DFT results

[HSE06 ΔSCF on r2SCAN+rVV10 geometries] 4H-SiC(0001) with a monolayer of OH (one on each top Si site), F atom (in CHF2; bonded to C; one of 2 alike) of reacted CF2 (turned into CHF2 (with H from the slab, on O)), coverage 1.02 per nm² (remark: not checked against measurements; an idealized termination; other products may be lower): F 1s binding energy shift relative to F bonded to C in gas-phase CF2 = -3.61 eV
[HSE06 ΔSCF on r2SCAN+rVV10 geometries] hydroxylated anatase TiO2(001), with 4.7 terminal OH per nm², F atom (bonded to Mo, and to Ti of the surface; F-Mo 2.06 Å, F-surface Ti 2.03 Å) of intact adsorbed MoF6, coverage 0.78 per nm² (remark: not checked against measurements; the real surface's full reconstruction is left out; at best metastable, as a reacted form is lower): F 1s binding energy shift relative to F bonded to Mo in gas-phase MoF6 = -2.16 eV
[HSE06 ΔSCF on r2SCAN+rVV10 geometries] clean (001) face of HfO2 in the monoclinic phase, F atom (bonded to Si, and to Hf of the surface; F-Si 1.69 Å, F-surface Hf 2.34 Å; one of 2 alike) of intact adsorbed SiF4, coverage 0.95 per nm² (remark: not checked against measurements; the surface is metastable, as it has a lower form; at best metastable, as a reacted form is lower; a bond of the surface opens): F 1s binding energy shift relative to F bonded to Si in gas-phase SiF4 = -2.55 eV
[PBEsol ΔSCF on r2SCAN+rVV10 geometries] β-Si3N4 (0001) facet functionalized with NH2 at 6.0/nm² and NH at 6.0/nm², F atom (bonded to C; 1.7 Å above the adsorbate-free surface's top heavy atom; one of 3 alike) of intact adsorbed hexafluoroacetylacetone (enol), coverage 0.67 per nm² (remark: not checked against measurements; at best metastable, as a reacted form is lower): F 1s binding energy shift with respect to F bonded to C in Hhfac vapor, average of 3 like atoms = -2.78 eV
[PBEsol ΔSCF on r2SCAN+rVV10 geometries] clean In2O3(111) (bixbyite, space group Ia-3), F atom (bonded to 2 In of the surface) of reacted HF (split into F (on In) and H (on O)), coverage 0.56 per nm² (remark: not checked against measurements; other products may be lower): F 1s binding energy shift relative to F bonded to H in gas-phase HF = -5.62 eV
[HSE06 ΔSCF on r2SCAN+rVV10 geometries] bare Si0.5Ge0.5(100) slab with surface dimers buckled in a p(2 × 2) pattern, F atom (in FN; bonded to N) of reacted NF3 (split into FN (on Ge and Si), F (on Si) and F (on Ge)), coverage 0.82 per nm² (remark: not checked against measurements; one random arrangement of the alloy; other products may be lower; less sure, as electrons probably drifted into a level that the hole pulls down): F 1s binding energy shift relative to F bonded to N in gas-phase NF3 = -5.36 eV
[PBEsol ΔSCF on r2SCAN geometries] hexagonal GeO2, Y_{Ge}-F_{O} associate, charge 0, atom: F with 1 Ge at 1.82 Å and 1 Y at 2.21 Å, part of the defect (remark: such values missed their lab check, which had only other elements): F 1s core-level shift with respect to F_O in the +1 charge state = -1.26 eV
[r2SCAN ΔSCF on r2SCAN+rVV10 geometries] a-Al2O3 (7.2 OH/nm²), F atom (bonded to Cl; one of 2 alike) of intact adsorbed ClF3, coverage 0.90 per nm² (remark: not checked against measurements; one small patch, and a learned potential made the glass; the surface is metastable, as it has a lower form; at best metastable, as a reacted form is lower; less sure, as electrons probably drifted into a level that the hole pulls down): F 1s chemical shift referenced to gas-phase ClF3, mean of 2 F bonded to Cl = -2.78 eV, final-state (screening) contribution to the F 1s binding-energy shift relative to F bonded to Cl in gaseous ClF3, averaged over 2 such atoms = -1.91 eV
[PBEsol ΔSCF on r2SCAN+rVV10 geometries] pristine MgO (100) facet, F atom (bonded to 3 Mg of the surface) of reacted XeF2 (split into Xe (with no bond to the surface) and 2 × F (on Mg)), coverage 0.71 per nm² (remark: not checked against measurements; other products may be lower): F 1s binding energy shift relative to F bonded to Xe in gas-phase XeF2 = -2.05 eV
[PBEsol ΔSCF on r2SCAN+rVV10 geometries] clean, distorted cubic TaN(100) surface, F atom (in C4F2; bonded to C; one of 2 alike) of reacted hexafluorobutadiene (split into C4F2 (on N and Ta) and 4 × F (on Ta)), coverage 0.65 per nm² (remark: not checked against measurements; the thin slab distorts; the surface is metastable, as it has a lower form; the slab is probably too thin, so it may be 0.4 eV off; other products may be lower): core-level F 1s binding-energy shift (relative to F bonded to C in gaseous C4F6, a weighted mean over 6 such atoms, after adding the adsorbate-free surface's work function) = -4.28 eV
[HSE06 ΔSCF on r2SCAN+rVV10 geometries] bare amorphous InGaZnO4, F atom (in ClF2; bonded to Cl, and to In of the surface) of reacted ClF3 (split into ClF2 (on In and O) and F (on Zn)), coverage 0.86 per nm² (remark: not checked against measurements; one small patch, and a learned potential made the glass; other products may be lower; less sure, as electrons probably drifted into a level that the hole pulls down): F 1s chemical shift referenced to gas-phase ClF3, mean of 3 F bonded to Cl = -2.20 eV
[r2SCAN ΔSCF on r2SCAN+rVV10 geometries] bare wurtzite ZnO(10-10), F atom (bonded to Mo; F-Mo 1.83 Å; one of 2 alike) of intact adsorbed MoF6, coverage 0.75 per nm² (remark: not checked against measurements; at best metastable, as a reacted form is lower; a bond of the surface opens; less sure, as electrons probably drifted into a level that the hole pulls down): F 1s binding energy shift relative to F bonded to Mo in gas-phase MoF6 = -3.03 eV, F 1s core-level shift minus its initial-state part, relative to F bonded to Mo in gas-phase MoF6 = -1.80 eV
[PBEsol ΔSCF on r2SCAN+rVV10 geometries] bare Mo(110), F atom (bonded to C, and to Mo of the surface; one of 2 alike) of intact adsorbed CF2, coverage 0.89 per nm² (remark: not checked against measurements; at best metastable, as a reacted form is lower): F 1s binding energy shift relative to F bonded to C in gas-phase CF2 (work function of the adsorbate-free surface added) = -4.69 eV
[r2SCAN ΔSCF] alpha-CaF2, O_{F}-La_{Ca} associate, charge 0, atom: F with 3 Ca at 2.38 to 2.39 Å and 1 La at 2.45 Å, 2.5 Å from the defect (remark: such values missed their lab check, which had only other elements): F 1s binding energy shift with respect to the pristine bulk = 0.27 eV, F 1s BE shift due to initial-state effects, relative to the perfect lattice = 0.42 eV, core-hole screening component of the fluorine 1s XPS chemical shift vs. the defect-free crystal = -0.15 eV
[PBEsol ΔSCF on r2SCAN+rVV10 geometries] hydroxylated hexagonal La2O3(0001) (10.0 OH/nm²), F atom (bonded to Mo; accepting an H bond from O; one of 4 alike) of intact adsorbed MoF6, coverage 0.83 per nm² (remark: not checked against measurements; one of several forms of this termination; the surface is metastable, as it has a lower form; a bond of the surface opens; a little less sure, as it converged slowly): F 1s binding energy shift relative to F bonded to Mo in gas-phase MoF6 = -4.54 eV
[r2SCAN ΔSCF on r2SCAN+rVV10 geometries] clean (111) surface of palladium, F atom (in F5W; bonded to W; F-W 1.89 Å; one of 4 alike) of the adsorbed product of the step WF6 → WF5* + F*, coverage 0.95 per nm² (remark: not checked against measurements; the product may have lower forms): F 1s binding energy shift relative to F bonded to W in gas-phase WF6 (work function of the adsorbate-free surface added) = -4.51 eV, F 1s BE shift, initial-state part (adsorbate-free surface WF added, reference: F bonded to W in gas-phase WF6) = -1.53 eV, F 1s BE shift due to final-state effects, referenced to F bound to W in WF6 vapor (WF of the adsorbate-free surface added to the BE) = -2.98 eV
[r2SCAN ΔSCF on r2SCAN+rVV10 geometries] clean (0001) surface of cobalt, F atom (in F5W; bonded to W) of the adsorbed product of the step WF6 → WF5* + F*, coverage 1.19 per nm² (remark: not checked against measurements; the product may have lower forms): F 1s binding energy shift relative to F bonded to W in gas-phase WF6 (work function of the adsorbate-free surface added) = -4.13 eV, F 1s BE shift, initial-state part (adsorbate-free surface WF added, reference: F bonded to W in gas-phase WF6) = -1.48 eV, F 1s BE shift due to final-state effects, referenced to F bound to W in WF6 vapor (WF of the adsorbate-free surface added to the BE) = -2.65 eV
[PBEsol ΔSCF on r2SCAN geometries] β-Ga2O3, Mg_{Ga}-F_{O} associate, charge 0, on the O site with 3 Ga at 1.84 to 1.94 Å and the Ga site with 6 O at 1.94 to 2.07 Å, atom: F with 2 Ga at 1.91 to 2.17 Å and 1 Mg at 2.11 Å, part of the defect (remark: such values missed their lab check, which had only other elements): F 1s core-level shift with respect to F_O in the +1 charge state = -0.25 eV
[r2SCAN ΔSCF] GaN, F_{i}-Be_{Ga} associate, charge 0, atom: F with 1 N at 1.54 Å and 1 Be at 1.62 Å, part of the defect (remark: such values missed their lab check, which had only other elements): F 1s core-level shift with respect to F_N in the +2 charge state = -0.68 eV, initial-state component of the F 1s XPS chemical shift, referenced to fluorine substituting for nitrogen in the +2 charge state = -0.45 eV, final-state component of the F 1s CLS (vs. F_N with q = +2) = -0.23 eV
[PBEsol ΔSCF on r2SCAN+rVV10 geometries] clean (111) surface of aluminum, F atom (in F4Mo; bonded to Mo, and to Al of the surface; one of 3 alike) of reacted MoF6 (split into F4Mo (on Al) and 2 × F (on Al)), coverage 0.91 per nm² (remark: not checked against measurements; other products may be lower): F 1s binding energy shift relative to F bonded to Mo in gas-phase MoF6 (work function of the adsorbate-free surface added) = -3.83 eV
[r2SCAN ΔSCF on r2SCAN+rVV10 geometries] Ru(0001) surface with a 1/4 ML p(2×2) oxygen adlayer in hcp hollow sites, F atom (in C4F5; bonded to C; F-C 1.39 Å; one of 3 alike) of reacted hexafluorobutadiene (split into F (on Ru) and C4F5 (on O and Ru)), coverage 0.99 per nm² (remark: not checked against measurements; other products may be lower): core-level F 1s binding-energy shift (relative to F bonded to C in gaseous C4F6, a weighted mean over 6 such atoms, after adding the adsorbate-free surface's work function) = -3.60 eV, initial-state part of the F 1s shift (relative to F bonded to C in gaseous C4F6, a weighted mean over 6 such atoms, after adding the adsorbate-free surface's work function) = -0.81 eV, final-state (screening) part of the F 1s shift (relative to F bonded to C in gaseous C4F6, a weighted mean over 6 such atoms, after adding the adsorbate-free surface's work function) = -2.79 eV
[PBEsol ΔSCF on r2SCAN+rVV10 geometries] pristine AlN (10-10) facet, F atom (in F4Mo; bonded to Mo) of reacted MoF6 (split into F4Mo (on Al and N) and 2 × F (on Al)), coverage 1.08 per nm² (remark: not checked against measurements; other products may be lower; less sure, as electrons probably drifted into a level that the hole pulls down): F 1s binding energy shift relative to F bonded to Mo in gas-phase MoF6 = -3.39 eV
[HSE06 ΔSCF on r2SCAN+rVV10 geometries] amorphous SiO2 with 4.1 OH per nm², F atom (in F2Ge; bonded to Ge; one of 2 alike) of the adsorbed product of the step O-H* + O-GeF3* → (O)2GeF2* + HF (earlier: GeF4 binds at O-H and loses F as HF), coverage 0.69 per nm² (remark: not checked against measurements; one small patch, and a learned potential made the glass; the surface is metastable, as it has a lower form; the product may have lower forms): F 1s binding energy shift relative to F bonded to Ge in gas-phase GeF4 = -1.08 eV
[RPBE ΔSCF on r2SCAN+rVV10 geometries] TiN(111), with a full layer of NH in the places of the next N, F atom (bonded to Ti of the surface) of adsorbed atomic F, coverage 1.08 per nm² (remark: not checked against measurements; an idealized termination; a bond of the surface opens; the hole is probably overscreened in this small cell): F 1s binding energy shift relative to F bonded to H in gas-phase HF (work function of the adsorbate-free surface added) = -6.39 eV